Computed values

Crystal, Symmetry, Case, Functional, Remark, Result
ZnS, P63mc, "inversion domain boundary of the type IDB* on (11-20), after sliding sideways from the ideal structure", PBEsol on r2SCAN geometries, not checked against measurements, fault energy per unit area 184 mJ/m²
zirconium nitride, Fm-3m, anion-centered coherent twin boundary (CTB) on (111), DFT-r2SCAN, not checked against measurements, fault energy per unit area 1022 mJ/m²
CdS, P63mc, "inversion domain boundary of the type IDB* on (10-10), under 2% tensile biaxial strain in the plane", PBEsol on r2SCAN geometries, not checked against measurements, fault energy per unit area 81.3 mJ/m²
indium arsenide, F-43m, "shifted (110) APB, with an in-plane translation away from the ideal structure", HSE06 on r2SCAN geometries, not checked against measurements, fault energy per unit area 495 mJ/m²
GaN, P63mc, "inversion domain boundary of the type IDB* on (10-10), with 10×10²⁰ free holes per cm³", DFT-r2SCAN, not checked against measurements, fault energy per unit area 323 mJ/m²
BN, F-43m, "coherent twin boundary on (111), a rotation twin, under 2% compressive biaxial strain in the plane", LDA on r2SCAN geometries, not checked against measurements, fault energy per unit area 53.1 mJ/m²
silicon, P63/mmc, (0001) I3 (T2) stacking fault, DFT-r2SCAN, not checked against measurements, fault energy per unit area -84.1 mJ/m²; unrelaxed fault energy -79.3 mJ/m²
osmium, P63/mmc, extrinsic-type stacking fault on the (0001) plane, RPBE on r2SCAN geometries, not checked against measurements, fault energy per unit area 1114 mJ/m²
cadmium selenide, F-43m, "antiphase boundary with (110) as its boundary plane, with an in-plane translation away from the ideal structure", PBEsol on r2SCAN geometries, not checked against measurements, fault energy per unit area 1296 mJ/m²
boron phosphide, F-43m, intrinsic stacking fault (ISF) on (111), r2SCAN with an RPA correction, -, fault energy per unit area 88.0 mJ/m²
aluminum arsenide, F-43m, "coherent (111) twin boundary, ortho-twin, ε⊥ = −3%, work term at constant σ⊥ included", PBEsol on r2SCAN geometries, not checked against measurements, fault energy per unit area 11.9 mJ/m²
germanium, Fd-3m, "coherent (111) twin boundary, p = 2×10²⁰ cm⁻³", LDA on r2SCAN geometries, not checked against measurements, fault energy per unit area 31.4 mJ/m²